Calculated properties

compound & space group & system & method & result \\
\hline
rock-salt HfN & Fm-3m & +1.2% biaxial strain in the (111) plane & GGA-PBEsol & average DOS within approximately ±0.2 eV of the Fermi level 0.303 states/eV per atom; mean carrier speed at the Fermi energy 10.80 10⁵ m/s; mean biaxial stress (tension positive) 5.264 GPa \\
CaNi2P2 (calcium nickel phosphide) & I4/mmm, #139 & +3.6% [001] uniaxial strain & GGA-PBE & average DOS within approximately ±0.2 eV of the Fermi level 0.472 states/eV per atom; strain energy 8.960 meV/atom; applied uniaxial stress (σ > 0 for tension) 5.163 GPa \\
TiTaRuAl intermetallic & P4mm, #99 & - & r²SCAN & average DOS within approximately ±0.2 eV of the Fermi level 1.086 states/eV per atom; mean carrier speed at the Fermi energy 2.588 10⁵ m/s \\
PtPd3Ge4 & Pm & on the lattice of PtNi3Ge4 & GGA-PBE & average DOS within approximately ±0.2 eV of the Fermi level 0.254 states/eV per atom \\
As2RuFeO6 & R3m, #160 & - & RPBE & average DOS within approximately ±0.2 eV of the Fermi level 0.654 states/eV per atom; electron spin polarization in an energy window around EF 6.84 %; maximum local spin moment 3.706 μ_B \\
FeAu4 & R-3m & - & optB88-vdW & average DOS within approximately ±0.2 eV of the Fermi level 0.602 states/eV per atom; electron spin polarization in an energy window around EF -53.45 %; maximum local spin moment 2.938 μ_B \\
InAl2BAs4 & P3m1, #156 & - & GGA-PBE & average DOS within approximately ±0.2 eV of the Fermi level 0.055 states/eV per atom \\
MnPdNi6 intermetallic & P4/mmm, #123 & - & GGA-PBE & average DOS within approximately ±0.2 eV of the Fermi level 1.393 states/eV per atom; electron spin polarization in an energy window around EF -30.02 %; maximum local spin moment 3.010 μ_B \\